According to r2SCAN, migration of the H interstitial in Si3N4 (β-phase, singly negative) (remark: this method missed its lab check) has a migration barrier along [0 0 1] of 0.72 eV.
According to r2SCAN, the (100) surface of orthorhombic KCdF3 (space group Pnma) (ending in 2 F over K) has an occupied surface-state energy relative to the VBM of 0.17 eV and a mean of the two principal surface stresses (tension positive) of 0.1 N/m.
According to r²SCAN with HSE06 band edges, P on the Si site (P_Si) in Al4SiO8 (space group C2/m, #12) (in the growth that favours it most) has a defect formation energy at mid-gap of 1.61 eV.
At the r2SCAN level, a hole trapped by its own lattice distortion in enargite-type Cu3PSe4 (remark: no self-trapped carrier was found) shows an energy gain of the trapped state over the delocalized state of 0.00 eV.
At the r²SCAN+rVV10 level, a random mixed crystal of ZnIn2Se2Te2 (space group I-4, #82) shows a heat of mixing of 13.3 meV per atom, a symmetric Margules parameter W of 0.093 eV per shared site, a crystal density of 5.58 g/cc and a relative volume of mixing ΔV_mix/V_Vegard of 0.5 %.
At the r²SCAN+U level, the (100) surface of Mg3Fe2O7 (magnesium iron oxide) (space group Cmc2_1, #36) (O-terminated, with Mg beneath) shows an outward relaxation of surface O atoms relative to the slab center of -0.05 Å.
At the r2SCAN level, BaSc2O4 (barium scandium oxide) (space group C2/c, #15) shows a minimum Sc–O interatomic distance of 2.01 Å and a minimum Ba–O interatomic distance of 2.67 Å.
According to r²SCAN+rVV10, NaVO2(IO3)2·H2O (space group P2_1, #4) has a ΔEf of -1.21 eV/atom.